Simulation summary

Compound & Case & Method & Remark & log10 k for the surface reaction of the adsorbed reactant (k in s⁻¹, 100 °C) & log10 k for the surface reaction of the adsorbed reactant (k in s⁻¹, 200 °C) & log10 k for the surface reaction of the adsorbed reactant (k in s⁻¹, 300 °C) & log10 k for the surface reaction of the adsorbed reactant (k in s⁻¹, 400 °C) \\
\hline
α-cristobalite SiO2(101) with 4.9 single silanols per nm² & reaction Y-O-H* + SiMe3(NMe2) → Y-O-SiMe3* + HNMe2 (next cycle's ligand exchange; following O-H* + YCp3 → O-Y(C5H5)2* + CpH and then O-Y(C5H5)2* + H2O → O-Y(C5H5)(OH)* + CpH and then O-Y(C5H5)(OH)* + H2O → O-Y(OH)2* + CpH; the grafted Y is bonded to three O and one OH of the surface), 1.63 nm² cell & transition-state theory on rev-vdW-DF2//r2SCAN+rVV10 & r2SCAN+rVV10 missed its lab check on barriers; a barrierless path may exist; a surface group had already gained or lost an atom, unlike in the equation; the reference surface relaxed to a lower form; the starting fragment isn't quite the equation's & -6.5 & -2.7 & -0.2 & 1.6 \\